{"compound": "Cd2MgSeTe2", "space_group": "C2", "method": "DFT (PBEsol)", "remark": "without LO-TO splitting", "highest zone-center phonon frequency [cm-1]": 275}
{"compound": "La2InSbTe6", "space_group": "Cm", "method": "rVV10", "remark": "without LO-TO splitting", "highest zone-center phonon frequency [cm-1]": 160}
{"compound": "SrGeN2", "space_group": "I-42d", "method": "r2SCAN meta-GGA", "remark": "without LO-TO splitting", "highest zone-center phonon frequency [cm-1]": 784}
{"compound": "ordered Sn0.875Ge0.125", "space_group": "I-42m", "method": "GFN1-xTB (tight binding)", "remark": "doubtful; without LO-TO splitting", "highest zone-center phonon frequency [cm-1]": 262}
{"compound": "CrSbF6", "space_group": "R-3", "system": "[1-100], [0001] shear strain component = +1.5%", "method": "DFT (PBEsol)", "remark": "without LO-TO splitting", "highest zone-center phonon frequency [cm-1]": 556}
{"compound": "chalcopyrite cadmium tin diphosphide", "space_group": "I-42d", "system": "[110], [001] shear strain component = +3%", "method": "r2SCAN meta-GGA", "remark": "without LO-TO splitting", "highest zone-center phonon frequency [cm-1]": 346}
{"compound": "Cd4Zn3S5Te2", "space_group": "R3m", "method": "DFT (PBEsol)", "remark": "without LO-TO splitting", "highest zone-center phonon frequency [cm-1]": 319}
{"compound": "WMnCrAl", "space_group": "F-43m", "method": "r2SCAN meta-GGA", "remark": "without LO-TO splitting", "highest zone-center phonon frequency [cm-1]": 360}
{"compound": "YAg2GaS4", "space_group": "I-4", "method": "DFT (PBEsol)", "remark": "without LO-TO splitting", "highest zone-center phonon frequency [cm-1]": 339}
{"compound": "ZrCo3B (zirconium cobalt boride)", "space_group": "Pm-3m", "method": "DFT (PBEsol)", "remark": "without LO-TO splitting", "highest zone-center phonon frequency [cm-1]": 692}
{"compound": "intermetallic IrCuAl4", "space_group": "R-3m", "method": "DFT (PBEsol)", "remark": "without LO-TO splitting", "highest zone-center phonon frequency [cm-1]": 317}
{"compound": "CaOsRuO6", "space_group": "P312", "system": "on the lattice of SrOsRuO6", "method": "MACE-MPA-0 (machine-learned potential)", "remark": "without LO-TO splitting", "highest zone-center phonon frequency [cm-1]": 563}
{"compound": "CuSiPS", "space_group": "R3m", "method": "r2SCAN meta-GGA", "remark": "without LO-TO splitting", "highest zone-center phonon frequency [cm-1]": 574}
{"compound": "ScBiO4 (scandium bismuth oxide)", "space_group": "C2/c", "method": "HSE06 hybrid DFT", "remark": "without LO-TO splitting", "highest zone-center phonon frequency [cm-1]": 677}
{"compound": "Sr2Ag8ZnHg", "space_group": "P-6m2", "method": "PET-MAD-S 1.6 (machine-learned potential)", "remark": "without LO-TO splitting", "highest zone-center phonon frequency [cm-1]": 204}
{"compound": "ordered PbS0.6Te0.4", "space_group": "C2/m", "method": "SevenNet-l3i5 (machine-learned potential)", "remark": "without LO-TO splitting", "highest zone-center phonon frequency [cm-1]": 181}
{"compound": "ordered CdS0.8Se0.2", "space_group": "Cm", "method": "Stillinger-Weber (force field)", "remark": "without LO-TO splitting", "highest zone-center phonon frequency [cm-1]": 378}
{"compound": "dimanganese arsenide", "space_group": "P4/nmm", "method": "DFT (PBEsol)", "remark": "without LO-TO splitting", "highest zone-center phonon frequency [cm-1]": 332}
{"compound": "Cs2HgFBr3", "space_group": "Immm", "method": "PET-MAD-S 1.6 (machine-learned potential)", "remark": "without LO-TO splitting", "highest zone-center phonon frequency [cm-1]": 225}
{"compound": "LaPdSn", "space_group": "P-62m", "system": "+4.5% uniaxial strain along [11-20], other dimensions held", "method": "DFT (PBEsol)", "remark": "without LO-TO splitting", "highest zone-center phonon frequency [cm-1]": 161}
{"compound": "Al5N2Sb3", "space_group": "Imm2", "method": "r2SCAN meta-GGA", "remark": "without LO-TO splitting", "highest zone-center phonon frequency [cm-1]": 667}
{"compound": "RbAg2RhF6 (rubidium silver rhodium fluoride)", "space_group": "R-3", "system": "+0.8% (11-20) biaxial strain", "method": "r2SCAN meta-GGA", "remark": "without LO-TO splitting", "highest zone-center phonon frequency [cm-1]": 515}
{"compound": "Ba3Sb2O8", "space_group": "R-3m", "system": "+2.4% biaxial strain in the (0001) plane, other dimensions held", "method": "HSE06 hybrid DFT", "remark": "without LO-TO splitting", "highest zone-center phonon frequency [cm-1]": 780}
{"compound": "intermetallic Pt8Ag", "space_group": "I4/mmm", "system": "constrained to the Pt8Cu lattice", "method": "PET-OMat-S (machine-learned potential)", "remark": "without LO-TO splitting", "highest zone-center phonon frequency [cm-1]": 193}